Formula, Symmetry, System, Functional, Result
sapphire (Al2O3), -, "complex of Si replacing Al and Cl replacing O, charge 0, C1 symmetry, atom: the defect's Si, with 3 O as neighbours", RPBE at r2SCAN's lattice, Einstein frequency along the stiffest axis (all other atoms fixed) 533 cm⁻¹
CdTe, -, "complex of P replacing Te and As replacing Te, charge +1, Cs symmetry, atom: the defect's P, with 1 As and 3 Cd as neighbours", DFT-r2SCAN, "Einstein frequency along the stiffest axis (all other atoms fixed) 319 cm⁻¹; Einstein wavenumber along the intermediate principal axis (all other atoms fixed) 269 cm⁻¹; ν̃_E (softest axis, all other atoms fixed) 224 cm⁻¹"
2H-MoS2, P6_3/mmc, "complex of the H interstitial and the S vacancy, 2H polytype, at the measured lattice, charge -1, C3v symmetry, atom: the defect's H, with 3 Mo and 1 S as neighbours", DFT-r2SCAN, "Einstein frequency along the stiffest axis (all other atoms fixed) 1115 cm⁻¹; Einstein wavenumber along the intermediate principal axis (all other atoms fixed) 542 cm⁻¹; ν̃_E (softest axis, all other atoms fixed) 531 cm⁻¹"
4H-SiC, -, "complex of vanadium replacing Si and a Si-on-C antisite, 4H polytype, charge 0, Cs but nearly C3v symmetry, atom: the defect's Si, with 3 Si and 1 V as neighbours", RPBE at r2SCAN's lattice, Einstein frequency along the stiffest axis (all other atoms fixed) 468 cm⁻¹
AlN, -, "complex of Ti replacing Al and C replacing N, charge 0, C3v symmetry, atom: the defect's C, with 1 Ti and 3 Al as neighbours", PBEsol at r2SCAN's lattice, Einstein frequency along the stiffest axis (all other atoms fixed) 751 cm⁻¹
2H-WSe2, P6_3/mmc, "complex of Ta replacing W and O replacing Se, 2H polytype, at the measured lattice, charge -1, Cs symmetry, atom: the defect's O, with 2 W and 1 Ta as neighbours", DFT-r2SCAN, "Einstein frequency along the stiffest axis (all other atoms fixed) 507 cm⁻¹; Einstein wavenumber along the intermediate principal axis (all other atoms fixed) 479 cm⁻¹; ν̃_E (softest axis, all other atoms fixed) 476 cm⁻¹"
tungstenite (WS2), P6_3/mmc, "complex of C replacing S and C replacing S, 2H polytype, at the measured lattice, charge -1, D3h symmetry, atom: one of the defect's two C, with 1 C and 3 W as neighbours", DFT-r2SCAN, "Einstein frequency along the stiffest axis (all other atoms fixed) 697 cm⁻¹; Einstein wavenumber along the intermediate principal axis (all other atoms fixed) 694 cm⁻¹; ν̃_E (softest axis, all other atoms fixed) 588 cm⁻¹"
diamond (C), -, "nitrogen-vacancy (NV) center, charge +1, C3v symmetry, atom: the defect's N, with 3 C as neighbours", HSE06 at r2SCAN's lattice, Einstein frequency along the stiffest axis (all other atoms fixed) 935 cm⁻¹
beta-Si3N4, P6_3/m, "complex of Ti replacing Si and P replacing Si, charge -2, C1 symmetry, atom: the defect's P, with 3 N as neighbours", DFT-r2SCAN, "Einstein frequency along the stiffest axis (all other atoms fixed) 548 cm⁻¹; Einstein wavenumber along the intermediate principal axis (all other atoms fixed) 477 cm⁻¹; ν̃_E (softest axis, all other atoms fixed) 418 cm⁻¹"
zinc-blende InP, F-43m, "Be on In's site next to N on P's site, charge +2, Cs symmetry, atom: the defect's Be, with 1 N and 2 P as neighbours", DFT-r2SCAN, "Einstein frequency along the stiffest axis (all other atoms fixed) 825 cm⁻¹; Einstein wavenumber along the intermediate principal axis (all other atoms fixed) 520 cm⁻¹; ν̃_E (softest axis, all other atoms fixed) 340 cm⁻¹"
alpha-BeO, -, "B replacing Be, charge -1, Cs symmetry, atom: the defect's B, with 3 O and 2 Be as neighbours", PBEsol at r2SCAN's lattice, Einstein frequency along the stiffest axis (all other atoms fixed) 847 cm⁻¹